Computed values

Within DFT (r2SCAN), C incorporated on the As sublattice in cubic gallium arsenide is found to have a nearest-neighbor C-Ga distance (charge state -1) of 2.06 Å and a displacement of C from the lattice site in charge state -1 of 0.01 Å.